Simulation summary

clean Ru(0001), reaction HfCp(NMe2)3 → C11H22HfN3* + H* (by C-H scission; HfCp(NMe2)3 = (cyclopentadienyl)tris(dimethylamido)hafnium) at a full inhibitor layer of trimethoxy(propyl)silane (bound by Si(nPr)(OMe)3 → SiC6H15O3* + ½ H2; 1.9 per nm²), A = 1.57 nm² per cell; r2SCAN+rVV10 (remark: not checked against measurements; the inhibitors move aside, over an unknown barrier); reaction energy to the adsorbed products, relative to the separated reactants: 0.30 eV
the reaction N(CH3)2* → CH3NCH2* + H* on Al/Rh-terminated RhAl(110); optB88-vdW//rev-vdW-DF2 (remark: not checked against measurements); surface reaction energy ΔE, each adsorbate in its own cell: 0.02 eV
the reaction Al(N(CH3)2)(CH3)* → Al(N(CH3)2)* + CH3* on Mo(111); RPBE//rev-vdW-DF2 (remark: this method puts whole depositions too far uphill); surface reaction energy ΔE, each adsorbate in its own cell: -0.04 eV
CH2C(CH2)OH(ads) → CH2C(CH)OH(ads) + H(ads) on the Ni(111) surface; RPBE//rev-vdW-DF2 (remark: not checked against measurements); surface reaction energy ΔE, each adsorbate in its own cell: -0.07 eV
reaction Rh(cod)(Cp)* + O* → Rh(cod)* + cyclo[CH(O)CHCHCHCH]* on Rh(111), cod: 1,5-cyclooctadiene; optB88-vdW//rev-vdW-DF2 (remark: this method puts whole depositions too far uphill); surface reaction energy ΔE, each adsorbate in its own cell: -1.13 eV
dissociation of adsorbed SiH2I into adsorbed SiHI and H on Ni/Si-terminated NiSi(010) (b < a < c setting); RPBE//rev-vdW-DF2 (remark: not checked against measurements); surface reaction energy ΔE, each adsorbate in its own cell: -0.63 eV
H-terminated Si(001)-(2×1) under +3.0% biaxial strain, reaction H* + H* → H2(g) (recombinative desorption; both atoms leave one Si atom) with both atoms from the first of two neighbouring top atoms that aren't dimerised (SiH-H and SiH-H), A = 2.51 nm² per surface cell; ωB97M-V//r2SCAN+rVV10 with a CCSD(T) cluster correction (remark: not checked against measurements); reaction energy to the separated products: 1.98 eV; ΔEr to the adsorbed product state, prior to desorption: 2.11 eV
Al(CH3)2* + TaI5* → Al(CH3)2I* + TaI4* on Al3Ta(110) (Al termination); optB88-vdW//rev-vdW-DF2 (remark: this method puts whole depositions too far uphill); surface reaction energy ΔE, each adsorbate in its own cell: -1.55 eV
AlH3* → AlH2* + H* on the Al-terminated θ-CuAl2(001) surface; optB88-vdW//rev-vdW-DF2 (remark: this method puts whole depositions too far uphill); surface reaction energy ΔE, each adsorbate in its own cell: 0.15 eV
a-Si3N4 surface bearing 4.3 NH2 groups and 4.3 NH groups per nm², reaction AsH3 → AsH2* + H* (with the H going to the surface's N, opening one of the surface's Si-N bonds), A = 1.16 nm² per cell; optB88-vdW//r2SCAN+rVV10 (remark: not checked against measurements; its edge-sharing tetrahedra may be unusually reactive; one patch of a glass that a learned potential made; the slab has a lower form); reaction energy to the adsorbed products, relative to the separated reactants: -0.19 eV
SiCl3* → SiCl2* + Cl* on Co/Si-terminated CoSi(100); optB88-vdW//rev-vdW-DF2 (remark: not checked against measurements); surface reaction energy ΔE, each adsorbate in its own cell: 0.19 eV
the reaction AlCl* → Al* + Cl* on Al/Ni-terminated NiAl(110); r2SCAN+rVV10//rev-vdW-DF2 (remark: this method puts whole depositions too far uphill); surface reaction energy ΔE, each adsorbate in its own cell: 1.20 eV
CH2CHCH2* → CH2CCH2* + H* on the Si-terminated NiSi2(111) surface; r2SCAN+rVV10//rev-vdW-DF2 (remark: not checked against measurements); surface reaction energy ΔE, each adsorbate in its own cell: 0.05 eV
surface reaction Mo(NH2)F2(ads) → Mo(NH2)F(ads) + F(ads) on the Mo/N-terminated (001) plane of β-Mo2N; rev-vdW-DF2 (remark: this method puts whole depositions too far uphill); surface reaction energy ΔE, each adsorbate in its own cell: 0.06 eV
reaction Ru(Cp)* + H* → Ru* + CpH* on Al-terminated RuAl(100); r2SCAN+rVV10//rev-vdW-DF2 (remark: this method puts whole depositions too far uphill); surface reaction energy ΔE, each adsorbate in its own cell: 1.66 eV
clean Cu(110), reaction BuSH → SBu* + H* (by S-H scission; BuSH = butanethiol), A = 1.08 nm² per cell; r2SCAN+rVV10 (remark: not checked against measurements); annealed-surface reaction energy, separated reactants to adsorbed products: -2.27 eV